At the r²SCAN level, Li5CuS3 (C2/c) shows a per-atom electron population of the occupied Cu(3d) states of 9.8, a barycentre of the filled part of the Cu 3d band referenced to the valence band edge Ev of -1.26 eV, a per-atom electron population of the occupied S(3p) states of 5.4 and a barycentre of the filled part of the S 3p band referenced to the valence band edge Ev of -3.01 eV.
According to r²SCAN, tetragonal Sc3Mg2Zr (P4/mmm) has a per-atom electron population of the occupied Sc(3d) states of 1.9, a Sc 3d-band center vs. EF (occupied states) of -0.99 eV, a per-atom electron population of the occupied Zr(4d) states of 3.3 and a Zr 4d-band center vs. EF (occupied states) of -1.11 eV.
According to r²SCAN+rVV10, monoclinic K2CeSc2S6 (C2/m) has a per-atom electron population of the occupied S(3p) states of 4.8 and a barycentre of the filled part of the S 3p band referenced to the valence band edge Ev of -1.46 eV.
At the r²SCAN level, tetragonal LaIrGeSi2 (I4mm) shows a per-atom electron population of the occupied Ge(4s) states of 1.3, a Ge 4s-band center vs. EF (occupied states) of -8.90 eV, a per-atom electron population of the occupied Ge(4p) states of 2.7, a Ge 4p-band center vs. EF (occupied states) of -3.58 eV, a per-atom electron population of the occupied Si(3p) states of 2.5 and a Si 3p-band center vs. EF (occupied states) of -4.07 eV.